DFT results

Calculations on O interstitial near the m-HfO2(001)/a-SiO2 interface (in monoclinic-phase HfO2 at 0.1 Å from interface 1, the +2 state bonding to 1 O and the -2 state to 2 Si) with HSE06 (remark: one site in one model; includes a wider rearrangement of the stack; not converged with the cell's size; its depth differs with its charge; this method missed its lab check) yield a CTL (-1/-2) relative to the m-HfO2 VBM of 2.04 eV, a (-1/-2) charge-state transition energy measured downward from the bottom of the monoclinic HfO2 conduction band of 3.64 eV, a (-1/-2) charge transition level above the a-SiO2 VBM of 2.58 eV and a trap depth below the conduction band of amorphous SiO2, -1/-2 transition of 4.89 eV.